Simulation summary

| compound | symmetry | method | result |
|---|---|---|---|
| elpasolite-type AlNaRb₂F₆ | - | Boltzmann equation in r2SCAN | ratio of coherence conductivity κ_c to total lattice thermal conductivity κ_L at room temperature (BTE with the r2SCAN functional) 6.13 %; ratio of largest to smallest principal lattice thermal conductivity at room temperature from the phonon Boltzmann equation at the r²SCAN level 1.00; lowest principal lattice thermal conductivity at room temperature from the phonon Boltzmann equation with r2SCAN force constants 2.93 W/mK; r2SCAN BTE mode-averaged phonon linewidth normalized by frequency at room temperature 3.93 %; directionally averaged lattice contribution to the thermal conductivity at room temperature (DFT, r2SCAN) 2.93 W/mK |
| Na2MnS2 | Ibam | Boltzmann equation in r2SCAN+rVV10 | ratio of coherence conductivity κ_c to total lattice thermal conductivity κ_L at room temperature (BTE with the r2SCAN functional) 11.30 %; r2SCAN BTE mode-averaged phonon linewidth normalized by frequency at room temperature 3.90 % |
| NaRbO | #129 | Boltzmann equation in r2SCAN | ratio of coherence conductivity κ_c to total lattice thermal conductivity κ_L at room temperature (BTE with the r2SCAN functional) 11.47 %; lattice thermal conductivity anisotropy κ_max/κ_min at room temperature (dispersion-corrected r2SCAN) 2.13; κ_lat along the lowest-conductivity axis (T = 300 K, r2SCAN+rVV10) 1.12 W/mK; average frequency-normalised phonon broadening at room temperature from r2SCAN including dispersion interactions 4.8 %; r2SCAN orientation-averaged lattice thermal conductivity κ_lat at room temperature (dispersion included for layered and chain crystals) 1.97 W/mK |
| Al₂MgTe₄ | #82 | Boltzmann equation in r2SCAN+rVV10 | ratio of coherence conductivity κ_c to total lattice thermal conductivity κ_L at room temperature (BTE with the r2SCAN functional) 0.82 %; ratio of largest to smallest principal lattice thermal conductivity at room temperature from the phonon Boltzmann equation at the r²SCAN level 1.31; lowest principal lattice thermal conductivity at room temperature from the phonon Boltzmann equation with r2SCAN force constants 4.62 W/mK; r2SCAN BTE mode-averaged phonon linewidth normalized by frequency at room temperature 0.71 %; direction-averaged lattice contribution to the thermal conductivity at room temperature from Boltzmann transport theory at the r2SCAN level 5.09 W/mK |
| La₄O₄TeS₂ | #38 | Boltzmann equation in r2SCAN | ratio of coherence conductivity κ_c to total lattice thermal conductivity κ_L at room temperature (BTE with the r2SCAN functional) 3.43 %; ratio of largest to smallest principal lattice thermal conductivity at room temperature from the phonon Boltzmann equation at the r²SCAN level 2.14; lowest principal lattice thermal conductivity at room temperature from the phonon Boltzmann equation with r2SCAN force constants 3.11 W/mK; average frequency-normalised phonon broadening at room temperature at the r2SCAN level 1.9 %; directionally averaged lattice contribution to the thermal conductivity at room temperature (DFT, r2SCAN) 5.36 W/mK |
| AuY₂Te | #63 | Boltzmann equation in r2SCAN+rVV10 | ratio of coherence conductivity κ_c to total lattice thermal conductivity κ_L at room temperature (BTE with the r2SCAN functional) 3.63 %; r2SCAN BTE mode-averaged phonon linewidth normalized by frequency at room temperature 1.32 % |
| AsSe₂ | #4 | Boltzmann equation in r2SCAN+rVV10 | ratio of coherence conductivity κ_c to total lattice thermal conductivity κ_L at room temperature (BTE with the r2SCAN functional) 8.00 %; ratio of largest to smallest principal lattice thermal conductivity at room temperature from the phonon Boltzmann equation at the r²SCAN level 1.92; lowest principal lattice thermal conductivity at room temperature from the phonon Boltzmann equation with r2SCAN force constants 0.73 W/mK; r2SCAN BTE mode-averaged phonon linewidth normalized by frequency at room temperature 1.50 %; direction-averaged lattice contribution to the thermal conductivity at room temperature from Boltzmann transport theory at the r2SCAN level 1.05 W/mK |
| MgZnTi2O6 | R3 | Boltzmann equation in r2SCAN | ratio of coherence conductivity κ_c to total lattice thermal conductivity κ_L at room temperature (BTE with the r2SCAN functional) 8.70 %; ratio of largest to smallest principal lattice thermal conductivity at room temperature from the phonon Boltzmann equation at the r²SCAN level 1.12; lowest directional κ_L at room temperature (r2SCAN) 5.87 W/mK; r2SCAN BTE mode-averaged phonon linewidth normalized by frequency at room temperature 2.62 %; direction-averaged lattice contribution to the thermal conductivity at room temperature from Boltzmann transport theory at the r2SCAN level 6.33 W/mK |